DFT results

1. wurtzite AlN [P63mc], Co on Al's site, charge +1, spin 5/2, about C3v symmetry, nucleus: Al with 4 N at 1.88 to 1.92 Å, 3.1 Å from the atom with the most spin, mean of 3 alike: PBEsol on HSE06 geometries (remark: the isotropic part lacks core polarization) a_iso(²⁷Al) 0.20 MHz, ²⁷Al anisotropic hyperfine constant b (A∥ = a + 2b) 0.96 MHz
2. alpha-Al2O3, Mg–Mg defect pair (Mg_Al–Mg_Al), charge 0, spin 1, about Ci symmetry, nucleus: Al with 6 O at 1.83 to 2.01 Å, 1.84 Å from the atom with the most spin, mean of 2 alike: HSE06 (remark: the isotropic part lacks core polarization) a_iso(²⁷Al) -12.1 MHz, ²⁷Al anisotropic hyperfine constant b (A∥ = a + 2b) 0.59 MHz